DFT results

InGaZnO4 (amorphous, low density, 5.24 g/cm³), O atom (bonded to 1 In, 1 Ga and 2 Zn; 3.03 Å from the defect) at an O vacancy (charge 0; the missing O was bonded to 1 In, 1 Ga and 2 Zn; nearest metals Ga at 1.5 Å, In at 1.9 Å, Zn at 2.4 Å, Zn at 2.5 Å and Zn at 3.6 Å) / HSE06 on r²SCAN geometries (remark: such values missed their lab check; a learned potential made the glass) / ¹⁷O quadrupole coupling constant (C_Q): 4.22 MHz